Computed values

Task: estimate the DFT (LDA) result for a Pb substitutional on Li in CaLi₆Cl₈ (Fm-3m, no. 225) (1 in 12).
Answer: average distance from the impurity site to the 6 nearest atoms 2.979 Å and volumetric strain based on volume per atom 11.44 %

Q: What does DFT (PBEsol) give for a Se substitutional on F in LiF (1 in 16)?
A: The average distance from the impurity site to the 6 nearest atoms is 2.467 Å and the volumetric strain based on volume per atom is 13.71 %.

Q: What does DFT (PBE) give for a Sb substitutional on Te in NiCoTe₂ (P-3m1, no. 164) (5.56% Sb) (remark: doubtful)?
A: The average distance from the impurity site to the 6 nearest atoms is 2.635 Å.

Q: What does DFT (r2SCAN) give for a Se substitutional on N (next to 4 Hf and 2 Nb) in NbHf₃N₄ (Pm-3m, no. 221) (25% Se)?
A: The average distance from the impurity site to the 6 nearest atoms is 2.967 Å and the volumetric strain based on volume per atom is 44.01 %.

Q: What does DFT (r2SCAN) give for a Sb substitutional on Bi in Bi₂K (Fd-3m, no. 227) (1 in 16)?
A: The average distance from the impurity site to the 6 nearest atoms is 3.324 Å and the volumetric strain based on volume per atom is -0.639 %.

Q: What does DFT (PBEsol) give for F substituting for N (next to 4 Ta and 2 W) in TaWN2 (Pmm2) (6.25% F) (remark: doubtful: the result may have an error that comes from the set-up or the analysis)?
A: The average distance from the impurity site to the 6 nearest atoms is 2.242 Å.

Task: estimate the DFT (PBEsol) result for an As substitutional on N in cubic Cu₃N (1 in 8).
Answer: average distance from the impurity site to the 6 nearest atoms 2.387 Å and volumetric strain based on volume per atom 0.605 %

Q: What does DFT (PBE) give for a Br substitutional on S (6-fold site) in CrCuS₂ (R3m, no. 160) (1 in 14)?
A: The average distance from the impurity site to the 6 nearest atoms is 2.850 Å and the volumetric strain based on volume per atom is 1.970 %.

Q: What does DFT (r2SCAN) give for a Cl substitutional on N (site 5 of 6) in Nb₃Ta₂TiN₆ (P3m1, no. 156) (16.7% Cl)?
A: The average distance from the impurity site to the 6 nearest atoms is 2.679 Å and the volumetric strain based on volume per atom is 18.90 %.

Task: estimate the DFT (PBE) result for an O substitutional on N (next to 6 Al) in Al₃Sc₂Y₂N₇ (R-3m, no. 166) (14.3% O).
Answer: average distance from the impurity site to the 6 nearest atoms 2.282 Å and volumetric strain based on volume per atom 2.281 %

Task: estimate the DFT (r2SCAN) result for Cu substituting for K in rock-salt KCl (Fm-3m) (1 in 16).
Answer: average distance from the impurity site to the 6 nearest atoms 2.905 Å and volumetric strain based on volume per atom -1.877 %

Task: estimate the DFT (PBEsol) result for an In substitutional on Si (next to 2 Si and 4 Ti) in WTi₃Si₈ (C2, no. 5) (1 in 24).
Answer: average distance from the impurity site to the 6 nearest atoms 2.629 Å and volumetric strain based on volume per atom 1.642 %

Q: What does DFT (PBE) give for a Si substitutional on Bi in R-phase FeBiO₃ (1 in 6)?
A: The average distance from the impurity site to the 6 nearest atoms is 1.862 Å and the volumetric strain based on volume per atom is -4.326 %.

Task: estimate the DFT (PBEsol) result for a Bi substitutional on W (site 1 of 2) in WN (P6₃/mmc, no. 194) (25% Bi).
Answer: average distance from the impurity site to the 6 nearest atoms 2.787 Å and volumetric strain based on volume per atom 21.20 %

Task: estimate the DFT (PBEsol) result for Hf substituting for Sc in O3-NaScO2 (R-3m) (1 in 7) (remark: doubtful).
Answer: average distance from the impurity site to the 6 nearest atoms 2.110 Å

Task: estimate the DFT (PBE) result for a Sr substitutional on Sc (site 2 of 2) in AlSc₂YN₄ (P2/m, no. 10) (1 in 8).
Answer: average distance from the impurity site to the 6 nearest atoms 2.518 Å

Q: What does DFT (PBEsol) give for Sn substituting for Zr in Zr2VN3 (P-3m1) (25% Sn) (remark: doubtful)?
A: The average distance from the impurity site to the 6 nearest atoms is 2.949 Å and the volumetric strain based on volume per atom is 11.73 %.

Q: What does DFT (PBEsol) give for Bi substituting for Mo (site 1 of 2) in WMo3N4 (P-3m1) (16.7% Bi)?
A: The average distance from the impurity site to the 6 nearest atoms is 2.736 Å and the volumetric strain based on volume per atom is 10.48 %.

Q: What does DFT (r2SCAN) give for Ni substituting for Li in LiH (Fm-3m) (12.5% Ni)?
A: The average distance from the impurity site to the 6 nearest atoms is 1.799 Å.

Q: What does DFT (r2SCAN) give for a Ge substitutional on Sb in AgRbCsSbCl₆ (F-43m, no. 216) (1 in 4) (remark: doubtful: the cell's symmetry or starting geometry may have kept it from a lower structure)?
A: The average distance from the impurity site to the 6 nearest atoms is 2.593 Å.